| Compound | Case | Method | Remark | Total electron-impact ionization cross section at 10 eV [Å²] | Total electron-impact ionization cross section at 12 eV [Å²] | Total electron-impact ionization cross section at 15 eV [Å²] | Total electron-impact ionization cross section at 20 eV [Å²] | Total electron-impact ionization cross section at 30 eV [Å²] | Total electron-impact ionization cross section at 50 eV [Å²] |
|---|---|---|---|---|---|---|---|---|---|
| gaseous MoCl2Br | name: bromodichloromolybdenum | binary-encounter-Bethe (BEB) theory on Hartree-Fock orbitals with an ωB97M-V threshold | not checked against measurements; Hartree-Fock's electronic state may differ from DFT's | 0.0605 | 0.255 | 1.79 | 5.40 | 9.83 | 13.2 |
| gaseous RuI3 | name: ruthenium triiodide | binary-encounter-Bethe (BEB) theory on Hartree-Fock orbitals with an ωB97M-V threshold | not checked against measurements; Hartree-Fock's electronic state may differ from DFT's | 0.199 | 1.73 | 5.37 | 10.2 | 15.7 | 18.9 |
| gaseous NiI(NH2) | name: amidoiodonickel | binary-encounter-Bethe (BEB) theory on Hartree-Fock orbitals with an ωB97M-V threshold | not checked against measurements; Hartree-Fock's electronic state may differ from DFT's | 0.372 | 1.50 | 3.39 | 5.84 | 8.76 | 10.7 |
| gaseous Al(OH)2 | name: dihydroxoaluminium | binary-encounter-Bethe (BEB) theory on Hartree-Fock orbitals with an ωB97M-V threshold | not checked against measurements | 0.292 | 0.573 | 1.09 | 2.36 | 4.27 | 5.86 |
| gaseous chd | name: 1,3-cyclohexadiene | binary-encounter-Bethe (BEB) theory on Hartree-Fock orbitals with an ωB97M-V threshold | not checked against measurements | 0.408 | 0.899 | 2.16 | 4.98 | 9.36 | 13.1 |
| gaseous PH2I | name: iodophosphine | binary-encounter-Bethe (BEB) theory on Hartree-Fock orbitals with an ωB97M-V threshold | not checked against measurements | 0.155 | 1.05 | 2.75 | 5.28 | 8.11 | 9.71 |
| gaseous Ta(NEt)Cl3 | name: trichloro(ethylimido)tantalum | binary-encounter-Bethe (BEB) theory on Hartree-Fock orbitals with an ωB97M-V threshold | not checked against measurements; Hartree-Fock's electronic state may differ from DFT's | 0.0574 | 0.575 | 2.14 | 6.90 | 13.4 | 18.8 |
| gaseous Al(NH2) | name: amidoaluminium | binary-encounter-Bethe (BEB) theory on Hartree-Fock orbitals with an ωB97M-V threshold | not checked against measurements | 0.486 | 1.25 | 2.28 | 3.70 | 5.31 | 6.24 |
| gaseous AlMe2(SiCl3) | name: dimethyl(trichlorosilyl)aluminium | binary-encounter-Bethe (BEB) theory on Hartree-Fock orbitals with an ωB97M-V threshold | not checked against measurements | 0.0998 | 0.549 | 2.42 | 7.65 | 14.5 | 19.8 |
| gaseous SiH3(CH2Ph) | name: (benzyl)silane | binary-encounter-Bethe (BEB) theory on Hartree-Fock orbitals with an ωB97M-V threshold | not checked against measurements | 0.423 | 1.18 | 3.03 | 7.13 | 13.3 | 18.2 |
| gaseous Y(NH2)3 | name: triamidoyttrium | binary-encounter-Bethe (BEB) theory on Hartree-Fock orbitals with an ωB97M-V threshold | not checked against measurements; Hartree-Fock's electronic state may differ from DFT's | 0.255 | 1.12 | 2.65 | 5.37 | 8.87 | 11.9 |
| gaseous InMe2(OSiH3) | name: dimethyl(siloxo)indium | binary-encounter-Bethe (BEB) theory on Hartree-Fock orbitals with an ωB97M-V threshold | not checked against measurements | 0.0383 | 0.435 | 1.73 | 5.18 | 9.97 | 14.1 |